Simulation summary

HSE06 ΔSCF on r²SCAN geometries predicts that the fluorine-silicon pair (F_C–Si_C) in 4H-CSi (4H polytype, charge +1, on the C site with 4 Si at 1.89 Å, atom: F with 2 Si at 1.79 to 1.80 Å, part of the defect) (remark: such values missed their lab check, which had only other elements) has a F 1s XPS chemical shift vs. F on the C site (q = +1) of 0.06 eV.

r²SCAN on HSE06 geometries predicts that the germanium-carbon pair (Ge_C–C_i) in C (Fd-3m) (charge -1, spin 1/2, about Cs symmetry, nucleus: C with 4 C at 1.50 to 1.56 Å, 2.17 Å from the atom with the most spin, mean of 2 alike) (remark: in a test radical the isotropic part was over 25% off the all-electron value) has an isotropic HFCC for ¹³C of 46.2 MHz and an axial component b of the carbon-13 hyperfine tensor (A∥ = a + 2b) of 3.77 MHz.

optB88-vdW//rev-vdW-DF2 gives the reaction CH3OH* → CH3* + OH* on Ru(0001) precovered with 5.9 CO per nm² (1.02 nm² cell) (remark: not checked against measurements) a reaction energy at infinite separation of the adsorbed species of -0.61 eV.

rev-vdW-DF2 predicts that solid V(acac)3 (molecular crystal, space group P21/c) (remark: this method missed its lab check on differences between like compounds; probably too high, as the crystal has no thermal expansion or disorder; the crystal's vibrations may need more k-points) has a S_gas − S_solid at 298 K and 1 bar of 273 J/(mol K).

PBEsol on rescaled r²SCAN geometries predicts that He_i diffusion in Al2Au (Fm-3m) (along the migration path, He displaces a host Al atom and occupies its site) (remark: not checked against measurements) has an E_m (3D diffusion, without ZPE) of 2.36 eV and a migration energy E_m for three-dimensional diffusion including r2SCAN ZPE of 2.33 eV.

HISS predicts that interstitial H near the interface of HfO2/SiO2 on Si0.75Ge0.25(001) strained to Si (0.6 Å into the Si0.75Ge0.25 from interface 1, the upper (001) face of Si0.75Ge0.25 against SiO2, bonded to 2 Si at charge +1, bonded to 1 Si at charge -1, Fermi level at the VBM of Si0.75Ge0.25, against H2 molecules) (remark: one site in one model; not checked against measurements) has a defect formation energy in charge state +1 of 0.49 eV and a defect formation energy in charge state 0 of 1.38 eV.

r²SCAN on PBEsol geometries gives nickel replacing tantalum at the 71-degree mixed (1/2)⟨111⟩ dislocation in Ta (Im-3m) (dislocation with b = 1/2⟨111⟩ lying along ⟨111⟩ in the (110) slip plane, defect–image distance 8.5 Å along the line) (remark: this method missed its lab check) a binding energy to the dislocation (positive = attractive) of 1.04 eV.

LAK on r²SCAN geometries gives GaN:Cl (P6₃mc) with [Cl] = 6.1×10²⁰ cm⁻³ (1.39% of N sites) (neutral dopants in a periodic supercell, undoped r2SCAN lattice parameters, without SOC) (remark: not checked against measurements) an E_F relative to the CB edge (undoped host, rigid bands, equal number of added electrons) of 1.299 eV and a Fermi-level DOS of the undoped crystal in the rigid-band approximation (RBA) at the same electron density n of 2e+21 per eV per cm³.

ωB97M-V//ωB97X-D3(BJ) predicts that the gas-phase dissociation B(NMe2)2⁺ → B(NMe2) + NMe2⁺ (rearranged) (remark: not checked against measurements) has a dissociation energy (T = 0 K) of 4.10 eV.

r²SCAN+rVV10 with HSE06 band edges gives beryllium incorporated on the hafnium sublattice in 1T-HfS2 (P-3m1) a (0/2-) charge transition level above the VBM of 0.66 eV and a (0/2-) charge transition level below the CBM of 1.19 eV.

TASK predicts that an O vacancy with added 2 H near the interface of amorphous HfO2 on amorphous SiO2 (1.2 Å into the amorphous HfO2 from interface 1) (remark: one site in one model; a metastable level in HSE06; the passivant doesn't stay bonded at the defect; the same calculation in HSE06 missed its lab check) has an ε(+4/+3) − E_VBM, a-HfO2 of 3.84 eV and an ε(+3/+2) − E_VBM, a-HfO2 of 0.79 eV.

harmonic transition-state theory on rev-vdW-DF2 gives the formation of CH3* and OH* from CH3OH* on molybdenum (110) precovered with N(CH3)2 at an areal density of 4.5 × 10¹⁴ cm⁻² (cell cross-section 1.12 nm^2) (remark: this method missed its lab check on clean surfaces' barriers; the layer rearranges into a higher form than its reference, and a lower one may exist; only an estimate, as no saddle converged) a decadic logarithm of the forward rate coefficient in s⁻¹ at 200 °C of 4.8, a decadic logarithm of the forward rate coefficient in s⁻¹ at 300 °C of 6.3, a decadic logarithm of the forward rate coefficient in s⁻¹ at 400 °C of 7.3, a log10 of the reverse rate constant in s⁻¹ at 300 °C, per site at unit coverages of -7.2 and a log10 of the probability of reaction per impinging gas molecule at 300 °C, provided the layer does not block it of -7.1.

DFT-r2SCAN predicts that an Y atom occupying an Ti site in amorphous TiSi (sample mean, one value per site) (remark: not checked against measurements; a learned potential made the glass; some hops end in hardly any well; sites were chosen for an easy hop of the host's atom) has an E_m into a neighbouring V_Ti of 0.78 eV and an activation energy of the vacancy hop relative to that of Ti itself (difference in barriers minus vacancy binding) of -0.83 eV.

r²SCAN on r²SCAN+rVV10 geometries gives a t-ZrO2 (101) slab in vacuum (P42/nmc, 6 cation layers) (indices referred to a 3.6 × 3.6 × 5.2 Å cell, clean surfaces, 2 Sm substituting for Zr and 1 O vacancy per 45 Å² surface cell, dopants in the top cation layer) (remark: not checked against measurements) a Sm solution energy with bixbyite Sm2O3 as source and monoclinic ZrO2 as sink of -0.780 eV per Sm and a vacuum-level step change ΔΔE_vac (doped minus undoped, dopant side minus opposite side) of -0.59 eV.

DFT-HSE06 predicts that manganese incorporated on the titanium sublattice in anatase (O2Ti) (charge 0, spin 3/2, about D2d symmetry, nucleus: Ti with 6 O at 1.91 to 1.99 Å, 3.02 Å from the atom with the most spin, mean of 4 alike) (remark: not checked against measurements) has an e²qQ/h of ⁴⁷Ti of 7.24 MHz and a η of 0.70.

DFT-HSE06 predicts that the tungsten-hydrogen pair (W_Hf–H_i) in HfO4Zr (Pc) (polar orthorhombic phase, Hf and Zr in alternate (001) planes, charge 0, spin 1/2, about C1 symmetry, nucleus: W with 1 H at 1.65 Å and 7 O at 2.05 to 2.22 Å, part of the defect and with the most spin) (remark: transition-metal guests' couplings missed their lab check; the orbital term is left out, and may be large; the isotropic part lacks core polarization; in a test radical the isotropic part was over 25% off the all-electron value) has a b(¹⁸³W) (hyperfine tensor with A∥ = a + 2b) of -34.6 MHz.